First-principles data

formula; space group; case; method; remark; result
cubic RuTi; Pm-3m; nitrogen in an interstitial position, under 1 bar of N2, if no compound forms; PBEsol on rescaled r2SCAN geometries; not checked against measurements; log10 of the solubility in N atoms per host atom (800 °C) -2.3
cubic gold; Fm-3m; nitrogen in an interstitial position, under 1 bar of N2, if no compound forms; RPBE on rescaled r2SCAN geometries; the same calculation in r2SCAN missed its lab check on heats of solution; "log10 of the solubility in N atoms per host atom (100 °C) -59.0; log10 of the solubility in N atoms per host atom (400 °C) -34.5; log10 of the solubility in N atoms per host atom (800 °C) -23.1"
trigonal Al3Ni2; P-3m1; nitrogen in an interstitial position, under 1 bar of N2, if no compound forms; PBEsol on rescaled r2SCAN geometries; "not checked against measurements; the lowest interstitial has a host atom off its site, which may take a high barrier to reach; in the undisturbed crystal it would dissolve less, bind to vacancies more strongly and perhaps move faster"; "log10 of the solubility in N atoms per host atom (100 °C) -11.5; log10 of the solubility in N atoms per host atom (400 °C) -8.0; log10 of the solubility in N atoms per host atom (800 °C) -6.4"
cubic tantalum; Im-3m; vacancy-trapped nitrogen, vacancies in equilibrium, under 1 bar of N2, if no compound forms; RPBE on rescaled r2SCAN geometries; not checked against measurements; "log10 of the solubility in N atoms per host atom (100 °C) -8.6; log10 of the solubility in N atoms per host atom (400 °C) -6.2; log10 of the solubility in N atoms per host atom (800 °C) -5.0"